DFT results

dissociation of adsorbed CH3CH2I into adsorbed C2H5 and I on Ru(0001) with 1.3 preadsorbed ethylbenzene molecules per nm², 1.59 nm² cell, PhEt: ethylbenzene
functional: r2SCAN+rVV10//rev-vdW-DF2
remark: the same calculation in rev-vdW-DF2 missed its lab check on clean surfaces' barriers; the clean surface's cell may differ in width
transition-state destabilization relative to the clean surface, both energies referenced to the gas (positive = less stable): 0.49 eV

reaction Ir(EtCp)(chd)* → Ir(EtCp)* + chd* on Ir(111) precovered with 3.7 NH per nm², 1.61 nm² cell, chd: 1,3-cyclohexadiene
functional: RPBE//rev-vdW-DF2
remark: the layer has a lower arrangement that the search missed; the search may have missed a lower arrangement of the layer; the clean surface's value is doubtful; DFT didn't follow the whole path; it binds differently on the clean surface
transition-state destabilization relative to the clean surface, both energies referenced to the gas (positive = less stable): 0.57 eV